Computed values

- Hg7Cd8AuTe8Se8 [P1]: r2SCAN+rVV10 density 6.90 g/cm³, energy above competing phases 62 meV/atom, cohesive energy 2.29 eV/atom, states at Fermi level 0.22 per eV per atom